First-principles data

formula & space group & system & functional & remark & average DOS within approximately ±0.4 eV of the Fermi level [states/eV per atom] \\
\hline
ZrNi2Si2 & #139 & cobalt substitutional on silicon (Co_Si), site fraction 1/10 & GGA-PBEsol & - & 0.669 \\
Pd3Au7 & #12 & platinum substitutional on gold (Pt_Au) (site 3 of 4), 14.3% Pt-doped & r²SCAN & - & 0.545 \\
D03-type V3Al & - & neutral vacancy on the vanadium sublattice (v_V) (next to 8 V), 32 atoms/cell & r²SCAN & doubtful: the average over energy may be far from the value at the Fermi level itself, and can even change the other way & 0.953 \\
Cu3AsS4 & P-43m & In substituting for Cu, 1 in 12 & GGA-PBEsol & - & 0.358 \\
Rh4PtAl5 & #123 & neutral vacancy on the aluminum sublattice (V_Al) (site 3 of 3), 40 atoms/cell & rev-vdW-DF2 & - & 0.296 \\
ordered Sn0.25Si0.75 & #156 & arsenic substitutional on tin (As_Sn) (site 2 of 2), site fraction 1/8 & GGA-PBEsol & - & 0.167 \\
Sn4Sb3Te & Cmmm & - & LDA & - & 0.458 \\
Mg2Ga & #189 & lead substitutional on magnesium (Pb_Mg) (13-fold site), site fraction 1/18 & HSE & doubtful & 0.283 \\
Ir3Zn & #139 & cadmium substitutional on zinc (Cd_Zn), site fraction 1/8 & HSE & - & 0.433 \\
Hf2Ti4In3 & #12 & neutral indium-on-titanium antisite defect (In_Ti) (next to 2 Hf, 4 In and 6 Ti), 27 atoms/cell & r²SCAN+SOC & - & 0.781 \\
Ti4Nb2CN5 & #12 & - & HSE & - & 0.304 \\
VTa2NbC4 & #166 & molybdenum substitutional on niobium (Mo_Nb), site fraction 1/4 & HSE & - & 0.292 \\
MgAg5Zn2 & #140 & neutral zinc-on-magnesium antisite defect (Zn_Mg), 32 atoms/cell & GGA-PBEsol & - & 0.262 \\
Zr4PtSi & #124 & - & WC & - & 1.026 \\
V3Ga2N & #213 & boron substitutional on nitrogen (B_N), site fraction 1/4 & r²SCAN & - & 0.536 \\
Y5SiSe5 & #12 & - & MS-B86bl & - & 0.210 \\
IrAgCu6 & #123 & magnesium substitutional on silver (Mg_Ag), site fraction 1/4 & r²SCAN+SOC & - & 0.530 \\
ZrCuGa & #44 & neutral vacancy on the gallium sublattice (V_Ga), 24 atoms/cell & r²SCAN & - & 0.675 \\
SrPdAg4 & #187 & - & r²SCAN+D3(BJ)-ATM & - & 0.285 \\
CeNi9Si2 & #141 & neutral nickel-on-silicon antisite defect (Ni_Si), 24 atoms/cell & r²SCAN+rVV10 & - & 1.296 \\
La2Sc2Ge2N & #139 & neutral lanthanum-on-scandium antisite defect (La_Sc), 35 atoms/cell & HSEsol & - & 0.468 \\
Mg2Ru2P & #12 & - & HSE12s & - & 0.264 \\
L12 trinickel silicide & - & cadmium substitutional on silicon (Cd_Si), site fraction 1/8 & r²SCAN+SOC & - & 0.750 \\
Ti2SnN & P63/mmc & neutral N vacancy, 32-atom cell & HSE & - & 0.494 \\
Ca2Pt3CuAs4 & #115 & neutral vacancy on the arsenic sublattice (V_As) (site 3 of 3), 30 atoms/cell & GGA-PBEsol & - & 0.434 \\
TaNb3W4 & Pmmm & - & r²SCAN+SOC & - & 0.723 \\
(010)-oriented Lu2Pt surface & #62 & 6.9 Å thick film & GGA-PBEsol & - & 1.074 \\
Ba2AuCu3As4 & #115 & - & optB88-vdW & - & 0.401 \\
YCu6Ge2 & #123 & neutral interstitial boron atom (B_i), 36 atoms/cell & r²SCAN & - & 0.310 \\
NiZn5 & #38 & - & LDA & - & 0.310 \\
hafnium nitride & #194 & chlorine substitutional on nitrogen (Cl_N), site fraction 1/16 & HSE & - & 0.170 \\
NbMoCr2C2 & #99 & - & HSE & - & 0.479 \\